Computed values

We ran HSE06+D3(BJ) on TiVSn2S8 (space group P-3m1) (-3.6% biaxial strain in the (0001) plane, other dimensions held) and found that its calculated band gap is 0.00 eV.
We ran DFT-HSE06 on Mg2HgSe2Te (space group Cm) and found that its calculated band gap is 1.93 eV.
When ordered GaP0.5As0.5 (space group Cm) (+3% biaxial strain in the (010) plane) is calculated with DFT-r2SCAN, the lowest q = 0 optical phonon frequency ν_opt (minus sign if imaginary) is 72.54 cm^-1.
When Co2AuCu2In (space group P3m1) (at 8 GPa) is calculated with DFT-PBEsol, the ΔV/V is -4.318 %.
We ran LAK on Ga2SeSTe (space group Cc) and found that its strong optical absorption onset E_onset at 10 μm⁻¹ is 2.901 eV, its R(589 nm) is 21.98 %, its n at 589 nm is 2.765, its Im(ñ) at 589 nm is 0.000, its n at 193 nm is 1.999 and its Im(ñ) at 193 nm is 1.795.
We ran DFT-r2SCAN on Ba2Zr2N5 (space group P4/mmm) and found that its mean atomic volume is 17.7 Å^3/atom.
We ran rVV10 on LuOI (space group P4/nmm) and found that its arithmetic mean of the Voigt and Reuss shear moduli is 24.27 GPa, its polycrystalline Young's modulus (Hill) is 60.72 GPa, its elastic constant C11 is 136.4 GPa, its elastic constant C12 is 33.41 GPa and its elastic constant C13 is 14.53 GPa.
When magnesium telluride (space group F-43m) (-4.5% uniaxial strain along [111]) is calculated with DFT (LDA), the calculated minimum direct band gap is 2.165 eV. Experimentally, unstrained MgTe (zincblende, F-43m) has a band gap of 3.4 eV (direct, low temperature).
We ran MS1 on Pt3CuAl4 (space group Pmmm) and found that its electronic density of states near the Fermi level (within about 0.2 eV) is 0.249 states/eV per atom.
When Cs2InBiI6 (space group Fm-3m) (+1.5% biaxial strain in the (111) plane) is calculated with DFT-r2SCAN, the mean atomic volume is 50.4 Å^3/atom.
We ran DFT-PBEsol on Ba2ScBiNb2O9 (space group Cmmm) and found that its enthalpy of formation is -2.74 eV per atom.
When sulfur(VI) oxide (space group P21/c) (+2% uniaxial strain along [001]) is calculated with rev-vdW-DF2, the hole eff. mass (directional harmonic avg.) is 3.944 m_0, the energy relative to the unstrained structure is -0.081 meV per atom and the uniaxial tensile stress (negative in compression) is 0.363 GPa.
When CoCu3Al6 (space group P3m1) is calculated with DFT-r2SCAN, the mean atomic volume is 14.2 Å^3/atom.
We ran DFT-HSE06 on GeSiO3 (space group P2/c) (on the lattice of SnSiO3) and found that its calculated minimum direct band gap is 4.562 eV.
When Si2H2Cl4 (space group P21/c) (on the lattice of Ge2H2Cl4) is calculated with r2SCAN+rVV10, the mean nearest-neighbor separation is 1.763 angstrom and the Si-site bond distance averaged over the first neighbor shell is 1.474 angstrom.
We ran HSE12s on Mg3RuPd2Si3 (space group P-62m) and found that its electronic density of states near the Fermi level (within about 0.2 eV) is 0.358 states/eV per atom.